Relaxed structures from a DFT study of an Al vacancy near the interface of pseudomorphic Al0.5Ga0.5N on GaN(0001)

They can include metastable forms and reference structures, such as a clean host or a free molecule. Learned potentials proposed many of the starting structures, and made any amorphous part.

A periodic cell (Al39Ga120N160, charge +2, net moment 1 μB), relaxed in HSE06:
319
Lattice="12.7344 0 0 0 11.0283 0 0 0 25.6158" pbc="T T T"
N 0.003 1.83 0.721
N 3.179 1.828 0.682
N 6.366 1.831 0.728
N 9.55 1.828 0.677
N 1.588 4.582 0.676
N 4.773 4.586 0.729
N 7.955 4.585 0.684
N 11.147 4.586 0.72
N 3.184 7.345 0.733
N 6.363 7.343 0.689
N 9.552 7.345 0.727
N 12.732 7.343 0.683
N 1.593 10.105 0.726
N 4.771 10.102 0.685
N 7.959 10.103 0.731
N 11.14 10.103 0.677
Ga 4.768 0.909 1.343
Ga 11.137 0.91 1.337
Ga 3.175 3.664 1.342
Ga 9.546 3.665 1.334
Ga 1.584 6.419 1.338
Ga 7.953 6.423 1.34
Ga 11.147 6.427 1.348
Ga 6.36 9.181 1.341
Ga 9.556 9.187 1.349
Ga 12.728 9.181 1.337
Ga 1.595 0.915 1.355
Ga 7.963 0.916 1.351
Ga 0.004 3.67 1.352
Ga 6.37 3.671 1.354
Ga 4.778 6.427 1.356
Ga 3.186 9.187 1.355
N 1.592 0.922 3.31
N 4.769 0.919 3.303
N 7.957 0.922 3.306
N 11.14 0.92 3.296
N 0.001 3.677 3.307
N 3.178 3.674 3.303
N 6.364 3.677 3.31
N 9.547 3.676 3.293
N 1.587 6.43 3.298
N 4.774 6.433 3.31
N 7.954 6.433 3.298
N 11.142 6.435 3.302
N 3.182 9.194 3.31
N 6.361 9.191 3.301
N 9.551 9.192 3.303
N 12.731 9.191 3.297
Ga 3.181 1.84 3.942
Ga 6.362 1.838 3.935
Ga 9.55 1.841 3.931
Ga 12.731 1.838 3.935
Ga 1.591 4.596 3.939
Ga 4.77 4.595 3.936
Ga 7.958 4.597 3.931
Ga 11.139 4.597 3.928
Ga 3.179 7.353 3.93
Ga 6.366 7.354 3.934
Ga 9.548 7.353 3.929
Ga 12.732 7.354 3.931
Ga 1.587 10.111 3.935
Ga 4.773 10.113 3.94
Ga 7.957 10.11 3.929
Ga 11.141 10.111 3.932
N 3.179 1.848 5.909
N 6.359 1.845 5.902
N 9.547 1.848 5.891
N 12.733 1.846 5.9
N 1.591 4.604 5.904
N 4.767 4.603 5.903
N 7.956 4.605 5.891
N 11.138 4.606 5.889
N 3.179 7.363 5.892
N 6.363 7.361 5.895
N 9.547 7.361 5.891
N 12.731 7.363 5.891
N 1.587 10.123 5.901
N 4.771 10.122 5.905
N 7.956 10.117 5.891
N 11.139 10.118 5.891
Ga 1.588 0.93 6.532
Ga 4.768 0.93 6.534
Ga 7.957 0.927 6.515
Ga 11.136 0.926 6.517
Ga 3.179 3.684 6.534
Ga 6.366 3.687 6.516
Ga 9.548 3.687 6.516
Ga 12.726 3.688 6.516
Ga 1.587 6.449 6.52
Ga 4.77 6.447 6.519
Ga 7.957 6.443 6.518
Ga 11.139 6.444 6.519
Ga 3.178 9.199 6.52
Ga 6.366 9.2 6.519
Ga 9.548 9.199 6.52
Ga 12.727 9.2 6.518
N 1.591 0.94 8.518
N 4.761 0.938 8.521
N 7.955 0.934 8.48
N 11.134 0.932 8.479
N 3.178 3.687 8.518
N 6.365 3.695 8.483
N 9.546 3.694 8.478
N 12.724 3.697 8.481
N 1.585 6.46 8.485
N 4.768 6.457 8.487
N 7.956 6.45 8.481
N 11.139 6.454 8.485
N 3.176 9.206 8.487
N 6.365 9.207 8.483
N 9.547 9.208 8.486
N 12.727 9.209 8.481
Ga 3.175 1.856 9.139
Ga 6.374 1.86 9.096
Ga 9.547 1.858 9.102
Ga 12.711 1.862 9.099
Ga 1.572 4.626 9.094
Ga 4.782 4.622 9.097
Ga 7.961 4.615 9.104
Ga 11.131 4.618 9.108
Ga 3.175 7.372 9.116
Ga 6.369 7.37 9.104
Ga 9.546 7.371 9.111
Ga 12.725 7.378 9.113
Ga 1.581 10.115 9.105
Ga 4.771 10.111 9.102
Ga 7.957 10.125 9.108
Ga 11.139 10.126 9.113
N 6.376 1.866 11.067
N 9.544 1.868 11.063
N 12.698 1.873 11.06
N 1.569 4.645 11.058
N 4.785 4.637 11.068
N 7.957 4.619 11.069
N 11.129 4.627 11.072
N 3.174 7.385 11.092
N 6.372 7.374 11.07
N 9.543 7.376 11.077
N 12.725 7.392 11.084
N 1.578 10.118 11.075
N 4.771 10.107 11.075
N 7.954 10.131 11.077
N 11.145 10.133 11.079
N 3.174 1.866 11.237
Ga 4.839 0.897 11.648
Ga 3.171 3.794 11.639
Ga 1.493 0.907 11.66
Ga 7.971 0.941 11.692
Ga 11.116 0.942 11.714
Ga 6.374 3.706 11.689
Ga 9.546 3.701 11.707
Ga 12.715 3.71 11.694
Ga 1.571 6.478 11.712
Ga 4.779 6.479 11.694
Ga 7.96 6.452 11.706
Ga 11.136 6.463 11.704
Ga 3.166 9.22 11.721
Ga 6.377 9.2 11.705
Ga 9.552 9.213 11.699
Ga 12.723 9.218 11.737
N 1.577 0.981 13.648
Al 3.168 1.875 13.592
N 0.024 3.742 13.634
N 4.747 0.915 13.672
N 11.089 0.925 13.665
N 7.972 0.961 13.652
N 3.147 3.719 13.661
N 6.386 3.716 13.657
N 9.516 3.689 13.678
N 7.926 6.437 13.679
N 1.554 6.458 13.689
N 4.796 6.486 13.661
N 11.177 6.499 13.663
N 0.001 9.241 13.736
N 6.332 9.194 13.68
N 9.581 9.235 13.659
N 3.185 9.261 13.704
Al 1.563 4.633 14.231
Ga 4.779 4.63 14.242
Al 6.371 7.371 14.248
Al 4.774 10.12 14.249
Ga 6.366 1.865 14.251
Al 9.542 1.866 14.256
Ga 12.693 1.897 14.332
Al 7.958 4.617 14.256
Ga 11.14 4.636 14.274
Ga 3.173 7.387 14.272
Ga 9.55 7.382 14.273
Al 12.73 7.407 14.271
Ga 7.963 10.134 14.263
Ga 1.601 10.224 14.35
Al 11.134 10.151 14.268
N 9.451 1.846 16.145
N 1.529 4.624 16.137
N 6.342 7.332 16.149
N 6.344 1.858 16.223
N 12.553 1.993 16.184
N 4.791 4.626 16.216
N 7.902 4.582 16.154
N 11.142 4.694 16.229
N 3.207 7.389 16.241
N 9.563 7.399 16.234
N 12.704 7.419 16.175
N 4.762 10.062 16.153
N 7.978 10.142 16.23
N 11.095 10.119 16.165
N 1.683 10.277 16.458
Al 7.974 0.929 16.799
Ga 11.115 0.964 16.767
Al 6.368 3.686 16.805
Ga 9.543 3.688 16.785
Al 12.681 3.691 16.774
Ga 7.963 6.425 16.803
Ga 1.543 6.502 16.814
Al 4.798 6.477 16.798
Al 11.132 6.485 16.803
Ga 6.411 9.147 16.811
Al 9.551 9.213 16.802
Ga 4.984 0.732 16.908
Ga 3.132 4.034 16.892
Al 3.243 9.176 16.861
Ga 12.68 9.264 16.867
N 2.079 0.494 17.085
N 1.737 0.714 18.444
N 7.984 0.926 18.688
N 11.094 0.872 18.739
N 3.141 3.613 18.725
N 9.517 3.645 18.748
N 0.037 3.68 18.673
N 6.4 3.677 18.689
N 4.814 6.416 18.686
N 11.171 6.442 18.695
N 3.252 9.148 18.728
N 9.577 9.199 18.694
N 4.772 0.863 18.769
N 1.56 6.39 18.762
N 7.928 6.4 18.758
N 6.341 9.149 18.762
N 12.683 9.138 18.797
Ga 12.716 1.81 19.204
Al 3.194 1.779 19.272
Al 9.545 1.825 19.326
Al 1.551 4.57 19.348
Al 7.964 4.581 19.334
Ga 11.139 4.586 19.328
Al 6.37 7.323 19.346
Ga 9.556 7.348 19.344
Ga 7.972 10.101 19.348
Al 11.12 10.092 19.347
Ga 6.409 1.844 19.368
Ga 4.814 4.579 19.36
Ga 3.203 7.302 19.364
Al 12.712 7.316 19.353
Ga 1.603 9.986 19.361
Al 4.784 10.047 19.381
N 0.061 1.814 21.192
N 3.134 1.781 21.152
N 9.516 1.8 21.214
N 1.563 4.551 21.216
N 7.921 4.556 21.22
N 6.328 7.31 21.228
N 12.702 7.305 21.233
N 4.745 10.065 21.244
N 11.104 10.068 21.228
N 6.395 1.838 21.301
N 4.8 4.584 21.292
N 11.175 4.588 21.282
N 3.215 7.339 21.305
N 9.58 7.351 21.296
N 1.627 10.098 21.287
N 7.987 10.11 21.297
Ga 11.143 0.897 21.842
Al 0.007 3.642 21.837
Al 1.595 0.894 21.852
Ga 4.76 0.893 21.868
Al 7.971 0.903 21.878
Ga 3.167 3.635 21.86
Al 6.378 3.662 21.882
Ga 9.541 3.651 21.867
Ga 1.579 6.402 21.883
Al 4.782 6.414 21.885
Ga 7.951 6.407 21.875
Al 11.146 6.411 21.873
Al 3.193 9.164 21.885
Ga 6.366 9.16 21.887
Al 9.555 9.174 21.878
Ga 12.714 9.159 21.876
N 1.628 0.924 23.739
N 0.036 3.669 23.732
N 4.735 0.887 23.814
N 7.994 0.925 23.762
N 11.116 0.89 23.799
N 3.149 3.632 23.807
N 9.516 3.643 23.817
N 6.401 3.682 23.764
N 1.557 6.393 23.826
N 4.81 6.434 23.768
N 7.924 6.399 23.824
N 11.178 6.436 23.76
N 3.217 9.192 23.766
N 6.333 9.155 23.831
N 9.585 9.197 23.764
N 12.702 9.155 23.822
Ga 0.007 1.825 24.391
Al 3.176 1.818 24.405
Ga 6.372 1.827 24.398
Al 9.551 1.823 24.397
Al 1.584 4.569 24.396
Ga 4.778 4.579 24.4
Al 7.956 4.58 24.407
Ga 11.152 4.579 24.387
Ga 3.188 7.337 24.405
Al 6.364 7.334 24.412
Ga 9.557 7.341 24.398
Al 12.729 7.333 24.406
Ga 1.596 10.099 24.397
Al 4.77 10.093 24.407
Ga 7.966 10.099 24.403
Al 11.139 10.097 24.398

A periodic cell (Al39Ga120N160, charge +1), relaxed in HSE06:
319
Lattice="12.7344 0 0 0 11.0283 0 0 0 25.6158" pbc="T T T"
N 0.001 1.84 0.731
N 3.18 1.837 0.687
N 6.368 1.84 0.733
N 9.548 1.838 0.688
N 1.589 4.595 0.689
N 4.776 4.597 0.733
N 7.956 4.594 0.687
N 11.143 4.597 0.733
N 3.185 7.354 0.734
N 6.364 7.352 0.688
N 9.552 7.354 0.732
N 12.731 7.352 0.689
N 1.593 10.111 0.732
N 4.772 10.109 0.689
N 7.96 10.111 0.733
N 11.14 10.109 0.689
Ga 4.769 0.917 1.343
Ga 11.136 0.917 1.343
Ga 3.177 3.673 1.343
Ga 9.544 3.674 1.343
Ga 1.586 6.431 1.344
Ga 7.953 6.431 1.342
Ga 6.361 9.188 1.343
Ga 12.728 9.188 1.343
Ga 1.596 0.923 1.356
Ga 7.963 0.923 1.356
Ga 0.004 3.679 1.356
Ga 6.371 3.68 1.356
Ga 4.78 6.437 1.357
Ga 11.146 6.437 1.356
Ga 3.187 9.194 1.356
Ga 9.555 9.194 1.356
N 1.592 0.921 3.309
N 4.772 0.919 3.3
N 7.96 0.921 3.309
N 11.14 0.919 3.3
N 0.001 3.677 3.309
N 3.18 3.675 3.301
N 6.368 3.678 3.309
N 9.548 3.676 3.3
N 1.589 6.432 3.301
N 4.776 6.435 3.309
N 7.956 6.433 3.3
N 11.143 6.435 3.309
N 3.184 9.192 3.309
N 6.364 9.19 3.3
N 9.552 9.192 3.309
N 12.732 9.19 3.301
Ga 3.183 1.839 3.939
Ga 6.365 1.838 3.935
Ga 9.551 1.839 3.938
Ga 12.732 1.838 3.935
Ga 1.592 4.596 3.938
Ga 4.773 4.595 3.935
Ga 7.959 4.596 3.938
Ga 11.141 4.595 3.935
Ga 0 7.354 3.938
Ga 3.182 7.352 3.935
Ga 6.367 7.353 3.938
Ga 9.549 7.352 3.934
Ga 1.59 10.11 3.935
Ga 4.775 10.11 3.938
Ga 7.957 10.109 3.934
Ga 11.143 10.11 3.938
N -0.001 1.838 5.895
N 3.182 1.838 5.896
N 6.365 1.838 5.893
N 9.55 1.839 5.895
N 1.591 4.595 5.896
N 4.774 4.595 5.894
N 7.958 4.596 5.894
N 11.141 4.595 5.894
N -0.001 7.353 5.895
N 3.182 7.353 5.893
N 6.367 7.352 5.894
N 9.549 7.352 5.893
N 1.59 10.11 5.895
N 4.774 10.11 5.896
N 7.958 10.109 5.892
N 11.142 10.11 5.896
Ga 1.59 0.919 6.525
Ga 4.774 0.92 6.524
Ga 7.957 0.919 6.522
Ga 11.142 0.92 6.524
Ga 3.183 3.676 6.524
Ga 6.366 3.677 6.522
Ga 9.549 3.677 6.523
Ga 12.732 3.676 6.524
Ga 1.591 6.434 6.522
Ga 4.774 6.434 6.522
Ga 7.958 6.434 6.524
Ga 11.14 6.434 6.523
Ga -0.001 9.191 6.524
Ga 3.182 9.19 6.523
Ga 6.367 9.19 6.522
Ga 9.549 9.19 6.522
N 1.59 0.919 8.489
N 4.774 0.92 8.484
N 7.958 0.918 8.483
N 11.142 0.92 8.484
N 3.183 3.676 8.485
N 6.367 3.677 8.483
N 9.549 3.677 8.482
N 12.732 3.676 8.486
N 1.59 6.435 8.48
N 4.774 6.434 8.484
N 7.958 6.433 8.482
N 11.14 6.434 8.484
N -0.001 9.191 8.484
N 3.181 9.19 8.486
N 6.367 9.19 8.481
N 9.548 9.19 8.483
Ga 3.184 1.839 9.11
Ga 6.367 1.839 9.109
Ga 9.549 1.84 9.107
Ga 12.731 1.838 9.113
Ga 1.591 4.598 9.105
Ga 4.776 4.596 9.109
Ga 7.959 4.596 9.11
Ga 11.138 4.596 9.111
Ga -0.001 7.352 9.107
Ga 3.182 7.35 9.11
Ga 6.368 7.353 9.11
Ga 9.547 7.352 9.112
Ga 1.589 10.108 9.113
Ga 4.777 10.108 9.105
Ga 7.957 10.108 9.111
Ga 11.14 10.109 9.106
N 3.184 1.84 11.079
N 6.367 1.839 11.072
N 9.55 1.841 11.068
N 12.73 1.837 11.083
N 1.591 4.601 11.065
N 4.776 4.596 11.072
N 7.96 4.596 11.072
N 11.136 4.595 11.074
N 3.181 7.348 11.074
N 0 7.351 11.069
N 6.37 7.353 11.07
N 9.546 7.351 11.076
N 1.588 10.108 11.083
N 4.78 10.107 11.064
N 7.955 10.108 11.075
N 11.14 10.109 11.066
Ga 1.591 0.92 11.688
Ga 4.782 0.913 11.692
Ga 7.96 0.919 11.694
Ga 11.131 0.914 11.697
Ga -0.001 3.686 11.687
Ga 3.181 3.687 11.692
Ga 6.369 3.677 11.696
Ga 9.546 3.675 11.707
Ga 1.588 6.435 11.706
Ga 4.779 6.435 11.694
Ga 7.955 6.431 11.708
Ga 11.14 6.435 11.695
Ga 3.191 9.187 11.686
Ga 6.366 9.187 11.707
Ga 9.548 9.19 11.695
Ga 12.723 9.185 11.697
N 0.031 3.704 13.645
N 3.221 9.206 13.645
N 1.62 0.937 13.684
N 4.752 0.895 13.662
N 7.988 0.935 13.653
N 11.105 0.896 13.668
N 3.151 3.672 13.663
N 6.396 3.692 13.657
N 9.52 3.658 13.681
N 1.561 6.421 13.682
N 7.928 6.414 13.681
N 4.808 6.452 13.654
N 11.169 6.453 13.654
N 6.337 9.172 13.68
N 9.577 9.207 13.656
N 12.694 9.171 13.669
Al 3.196 1.847 14.186
Ga 12.727 1.844 14.22
Ga 1.592 10.103 14.22
Al 4.778 10.107 14.25
Al 11.135 10.107 14.248
Ga 6.372 1.838 14.264
Al 9.545 1.837 14.252
Al 1.589 4.6 14.25
Ga 4.78 4.6 14.264
Al 7.957 4.594 14.258
Ga 11.14 4.601 14.265
Ga 3.19 7.352 14.264
Al 6.368 7.351 14.255
Ga 9.549 7.353 14.268
Al 12.728 7.35 14.252
Ga 7.96 10.111 14.267
N 3.41 1.97 16.07
N 12.488 2.014 16.146
N 1.62 9.81 16.147
N 9.498 1.822 16.154
N 6.408 1.854 16.23
N 1.558 4.585 16.159
N 4.817 4.621 16.23
N 7.924 4.577 16.158
N 11.149 4.632 16.23
N 3.228 7.345 16.231
N 6.34 7.335 16.157
N 12.689 7.315 16.156
N 9.57 7.373 16.232
N 4.751 10.086 16.158
N 7.986 10.128 16.232
N 11.099 10.086 16.156
Ga 4.822 0.881 16.829
Al 7.96 0.918 16.8
Ga 11.067 0.881 16.826
Ga 3.176 3.739 16.829
Al 6.376 3.677 16.798
Ga 9.533 3.672 16.803
Al 12.725 3.767 16.825
Ga 1.584 6.442 16.805
Al 4.8 6.433 16.8
Ga 7.949 6.425 16.803
Al 11.125 6.443 16.801
Al 3.259 9.142 16.825
Ga 12.661 9.147 16.826
Ga 6.374 9.178 16.805
Al 9.54 9.188 16.8
N 7.992 0.937 18.694
N 0.032 3.709 18.702
N 6.401 3.695 18.694
N 4.814 6.455 18.695
N 11.17 6.455 18.695
N 3.227 9.205 18.703
N 9.583 9.211 18.695
N 4.752 0.898 18.771
N 11.099 0.896 18.769
N 3.154 3.67 18.77
N 9.517 3.657 18.763
N 1.559 6.417 18.765
N 7.926 6.415 18.763
N 6.335 9.173 18.765
N 12.691 9.165 18.769
N 1.619 0.937 18.957
Ga 6.389 1.848 19.347
Al 9.532 1.838 19.344
Ga 4.798 4.609 19.347
Al 7.953 4.594 19.338
Ga 11.135 4.609 19.347
Ga 3.197 7.344 19.349
Al 12.722 7.338 19.345
Al 6.365 7.351 19.341
Ga 9.553 7.359 19.343
Ga 7.966 10.114 19.344
Al 3.234 1.869 19.358
Ga 12.688 1.872 19.351
Al 1.586 4.598 19.353
Ga 1.597 10.055 19.352
Al 4.777 10.104 19.354
Al 11.127 10.102 19.353
N 3.155 1.823 21.239
N 9.513 1.819 21.231
N 1.556 4.577 21.236
N 7.923 4.575 21.227
N 6.332 7.333 21.229
N 12.697 7.331 21.231
N 4.741 10.089 21.236
N 11.105 10.089 21.236
N 0.021 1.861 21.306
N 6.398 1.856 21.3
N 4.807 4.614 21.3
N 11.17 4.615 21.3
N 3.215 7.368 21.301
N 9.579 7.371 21.299
N 1.621 10.118 21.306
N 7.988 10.128 21.299
Al 1.595 0.923 21.871
Ga 4.773 0.91 21.884
Al 7.964 0.922 21.878
Ga 11.123 0.912 21.882
Al 0.002 3.687 21.882
Ga 3.174 3.68 21.884
Al 6.374 3.681 21.877
Ga 9.537 3.671 21.877
Ga 1.58 6.431 21.88
Al 4.784 6.438 21.878
Ga 7.948 6.427 21.874
Al 11.144 6.438 21.878
Al 3.194 9.189 21.882
Ga 6.36 9.182 21.878
Al 9.552 9.192 21.878
Ga 12.717 9.18 21.883
N 1.625 0.94 23.761
N 4.741 0.9 23.831
N 7.993 0.94 23.767
N 11.107 0.9 23.831
N 0.034 3.698 23.769
N 3.149 3.658 23.831
N 6.402 3.697 23.767
N 9.516 3.657 23.828
N 1.557 6.415 23.83
N 7.924 6.414 23.827
N 4.81 6.454 23.767
N 11.177 6.454 23.767
N 3.218 9.21 23.769
N 6.333 9.171 23.829
N 9.584 9.211 23.767
N 12.699 9.171 23.831
Ga 0.005 1.842 24.401
Al 3.178 1.836 24.408
Ga 6.373 1.843 24.403
Al 9.545 1.837 24.41
Al 1.587 4.594 24.411
Ga 4.782 4.6 24.403
Al 7.954 4.594 24.409
Ga 11.146 4.6 24.402
Al 12.729 7.35 24.411
Ga 3.189 7.355 24.403
Al 6.363 7.35 24.409
Ga 9.555 7.356 24.401
Ga 1.597 10.114 24.401
Al 4.772 10.107 24.411
Ga 7.964 10.113 24.402
Al 11.136 10.107 24.411

A periodic cell (Al39Ga120N160, charge +1, net moment 4 μB), relaxed in HSE06:
319
Lattice="12.7344 0 0 0 11.0283 0 0 0 25.6158" pbc="T T T"
N 0.002 1.84 0.731
N 3.18 1.837 0.687
N 6.369 1.84 0.733
N 9.548 1.838 0.688
N 1.589 4.595 0.689
N 4.777 4.597 0.733
N 7.956 4.595 0.687
N 11.144 4.597 0.732
N 3.185 7.354 0.733
N 6.365 7.352 0.688
N 9.552 7.354 0.732
N 12.732 7.352 0.689
N 1.593 10.112 0.732
N 4.773 10.109 0.689
N 7.96 10.111 0.733
N 11.14 10.109 0.688
Ga 4.769 0.917 1.343
Ga 11.137 0.917 1.343
Ga 3.178 3.674 1.343
Ga 9.545 3.674 1.343
Ga 1.586 6.431 1.344
Ga 7.953 6.431 1.342
Ga 6.362 9.188 1.343
Ga 12.729 9.188 1.343
Ga 1.596 0.923 1.356
Ga 7.963 0.923 1.356
Ga 0.004 3.68 1.356
Ga 6.372 3.68 1.356
Ga 4.78 6.437 1.356
Ga 11.146 6.437 1.356
Ga 3.188 9.194 1.356
Ga 9.555 9.194 1.356
N 1.593 0.921 3.309
N 4.772 0.919 3.3
N 7.96 0.921 3.308
N 11.14 0.919 3.3
N 0.001 3.678 3.309
N 3.181 3.675 3.3
N 6.368 3.678 3.309
N 9.548 3.676 3.3
N 1.589 6.433 3.301
N 4.776 6.435 3.308
N 7.956 6.433 3.299
N 11.143 6.435 3.308
N 3.184 9.192 3.309
N 6.364 9.19 3.3
N 9.552 9.192 3.308
N 12.732 9.19 3.3
Ga 3.184 1.839 3.938
Ga 6.365 1.838 3.934
Ga 9.551 1.839 3.938
Ga 12.733 1.838 3.935
Ga 1.592 4.596 3.938
Ga 4.774 4.595 3.935
Ga 7.959 4.597 3.937
Ga 11.141 4.595 3.935
Ga 0 7.354 3.938
Ga 3.182 7.353 3.934
Ga 6.368 7.353 3.937
Ga 9.549 7.352 3.934
Ga 1.59 10.11 3.935
Ga 4.775 10.111 3.938
Ga 7.957 10.109 3.934
Ga 11.143 10.111 3.938
N -0.001 1.838 5.894
N 3.183 1.839 5.896
N 6.366 1.838 5.893
N 9.55 1.839 5.895
N 1.591 4.595 5.896
N 4.774 4.595 5.893
N 7.959 4.596 5.894
N 11.141 4.595 5.893
N -0.001 7.353 5.895
N 3.183 7.353 5.893
N 6.367 7.353 5.894
N 9.549 7.352 5.892
N 1.59 10.11 5.895
N 4.775 10.11 5.896
N 7.958 10.11 5.892
N 11.142 10.11 5.896
Ga 1.59 0.919 6.525
Ga 4.775 0.92 6.524
Ga 7.958 0.919 6.522
Ga 11.142 0.92 6.524
Ga 3.183 3.677 6.524
Ga 6.366 3.677 6.522
Ga 9.55 3.677 6.523
Ga 12.732 3.676 6.523
Ga 1.591 6.435 6.521
Ga 4.774 6.434 6.522
Ga 7.958 6.434 6.523
Ga 11.14 6.434 6.522
Ga -0.001 9.191 6.524
Ga 3.182 9.191 6.523
Ga 6.367 9.19 6.522
Ga 9.549 9.19 6.522
N 1.59 0.919 8.489
N 4.774 0.92 8.484
N 7.958 0.918 8.483
N 11.142 0.92 8.484
N 3.183 3.676 8.485
N 6.367 3.677 8.483
N 9.549 3.677 8.481
N 12.732 3.676 8.486
N 1.591 6.435 8.48
N 4.774 6.434 8.483
N 7.958 6.433 8.482
N 11.14 6.434 8.484
N -0.001 9.191 8.484
N 3.181 9.19 8.486
N 6.367 9.19 8.48
N 9.548 9.19 8.483
Ga 3.184 1.839 9.11
Ga 6.367 1.839 9.109
Ga 9.549 1.84 9.107
Ga 12.731 1.838 9.113
Ga 1.591 4.598 9.105
Ga 4.776 4.596 9.109
Ga 7.959 4.596 9.11
Ga 11.138 4.596 9.11
Ga -0.001 7.352 9.107
Ga 3.182 7.35 9.11
Ga 6.368 7.353 9.109
Ga 9.547 7.352 9.112
Ga 1.589 10.108 9.113
Ga 4.777 10.108 9.104
Ga 7.957 10.109 9.111
Ga 11.14 10.109 9.105
N 3.184 1.84 11.079
N 6.367 1.839 11.072
N 9.549 1.841 11.068
N 12.73 1.837 11.083
N 1.591 4.601 11.064
N 4.776 4.596 11.072
N 7.96 4.596 11.071
N 11.135 4.595 11.073
N 3.181 7.348 11.074
N 0 7.351 11.068
N 6.37 7.354 11.07
N 9.545 7.351 11.075
N 1.588 10.108 11.083
N 4.78 10.107 11.064
N 7.955 10.108 11.075
N 11.139 10.109 11.065
Ga 1.591 0.92 11.688
Ga 4.782 0.913 11.692
Ga 7.96 0.919 11.694
Ga 11.131 0.914 11.696
Ga -0.001 3.687 11.686
Ga 3.181 3.687 11.692
Ga 6.369 3.677 11.696
Ga 9.546 3.675 11.707
Ga 1.588 6.435 11.706
Ga 4.779 6.435 11.694
Ga 7.955 6.431 11.708
Ga 11.14 6.435 11.694
Ga 3.191 9.187 11.686
Ga 6.366 9.187 11.706
Ga 9.548 9.19 11.695
Ga 12.722 9.185 11.696
N 0.03 3.704 13.644
N 3.221 9.206 13.644
N 1.62 0.937 13.686
N 4.753 0.894 13.662
N 7.988 0.935 13.653
N 11.104 0.896 13.667
N 3.151 3.672 13.662
N 6.396 3.692 13.657
N 9.52 3.658 13.681
N 1.561 6.421 13.682
N 7.928 6.414 13.68
N 4.808 6.452 13.653
N 11.169 6.453 13.653
N 6.337 9.172 13.68
N 9.577 9.207 13.656
N 12.693 9.171 13.668
Al 3.197 1.848 14.186
Ga 12.725 1.845 14.219
Ga 1.592 10.101 14.219
Al 4.777 10.107 14.25
Al 11.134 10.107 14.248
Ga 6.372 1.838 14.264
Al 9.544 1.837 14.251
Al 1.589 4.6 14.25
Ga 4.78 4.6 14.264
Al 7.956 4.594 14.258
Ga 11.139 4.601 14.264
Ga 3.19 7.351 14.264
Al 6.368 7.351 14.255
Ga 9.548 7.353 14.268
Al 12.727 7.35 14.252
Ga 7.959 10.111 14.267
N 3.417 1.974 16.068
N 12.48 2.017 16.142
N 1.619 9.799 16.143
N 9.497 1.821 16.154
N 6.409 1.853 16.23
N 1.558 4.584 16.159
N 4.817 4.622 16.23
N 7.924 4.577 16.158
N 11.148 4.633 16.23
N 3.228 7.343 16.231
N 6.34 7.336 16.157
N 12.688 7.314 16.156
N 9.57 7.374 16.232
N 4.75 10.087 16.158
N 7.986 10.128 16.232
N 11.098 10.086 16.156
Ga 4.823 0.881 16.831
Al 7.96 0.918 16.801
Ga 11.065 0.881 16.826
Ga 3.177 3.74 16.83
Al 6.376 3.677 16.798
Ga 9.532 3.672 16.803
Al 12.723 3.768 16.824
Ga 1.583 6.441 16.805
Al 4.801 6.433 16.8
Ga 7.949 6.425 16.803
Al 11.124 6.443 16.801
Al 3.259 9.14 16.825
Ga 12.66 9.146 16.826
Ga 6.373 9.178 16.806
Al 9.539 9.188 16.8
N 7.992 0.937 18.695
N 0.033 3.709 18.702
N 6.402 3.695 18.694
N 4.814 6.455 18.695
N 11.171 6.455 18.695
N 3.227 9.206 18.702
N 9.583 9.212 18.695
N 4.752 0.898 18.772
N 11.1 0.896 18.769
N 3.155 3.67 18.771
N 9.518 3.656 18.763
N 1.56 6.417 18.764
N 7.927 6.415 18.763
N 6.335 9.173 18.765
N 12.692 9.166 18.769
N 1.622 0.938 18.967
Ga 6.389 1.848 19.347
Al 9.533 1.838 19.344
Ga 4.799 4.61 19.347
Al 7.953 4.594 19.338
Ga 11.136 4.609 19.347
Ga 3.198 7.344 19.349
Al 12.722 7.338 19.345
Al 6.366 7.351 19.341
Ga 9.553 7.359 19.343
Ga 7.967 10.114 19.344
Al 3.236 1.87 19.362
Ga 12.689 1.873 19.352
Al 1.587 4.598 19.353
Ga 1.598 10.055 19.352
Al 4.777 10.104 19.354
Al 11.128 10.102 19.353
N 3.158 1.825 21.242
N 9.514 1.819 21.231
N 1.556 4.577 21.236
N 7.923 4.575 21.227
N 6.333 7.333 21.229
N 12.698 7.331 21.231
N 4.741 10.089 21.236
N 11.106 10.089 21.235
N 0.021 1.861 21.306
N 6.399 1.857 21.301
N 4.808 4.615 21.3
N 11.17 4.615 21.3
N 3.215 7.369 21.301
N 9.58 7.371 21.299
N 1.621 10.118 21.306
N 7.989 10.128 21.299
Al 1.596 0.923 21.87
Ga 4.774 0.91 21.885
Al 7.965 0.922 21.878
Ga 11.124 0.912 21.883
Al 0.002 3.688 21.882
Ga 3.175 3.682 21.885
Al 6.375 3.681 21.877
Ga 9.537 3.672 21.876
Ga 1.58 6.431 21.88
Al 4.784 6.438 21.878
Ga 7.948 6.427 21.874
Al 11.144 6.438 21.878
Al 3.194 9.19 21.883
Ga 6.36 9.183 21.878
Al 9.553 9.193 21.878
Ga 12.717 9.18 21.883
N 1.626 0.94 23.761
N 4.742 0.9 23.832
N 7.994 0.94 23.767
N 11.107 0.9 23.831
N 0.034 3.699 23.769
N 3.15 3.659 23.832
N 6.402 3.697 23.767
N 9.516 3.657 23.828
N 1.557 6.415 23.83
N 7.925 6.414 23.827
N 4.811 6.455 23.767
N 11.177 6.455 23.767
N 3.219 9.211 23.769
N 6.333 9.171 23.829
N 9.585 9.211 23.767
N 12.699 9.171 23.831
Ga 0.005 1.842 24.401
Al 3.179 1.836 24.408
Ga 6.374 1.843 24.403
Al 9.546 1.837 24.41
Al 1.587 4.595 24.411
Ga 4.783 4.6 24.403
Al 7.955 4.594 24.408
Ga 11.146 4.6 24.402
Ga 3.189 7.355 24.403
Al 6.364 7.351 24.409
Ga 9.555 7.356 24.401
Al 12.729 7.35 24.411
Ga 1.597 10.114 24.401
Al 4.772 10.107 24.411
Ga 7.964 10.113 24.402
Al 11.137 10.107 24.411
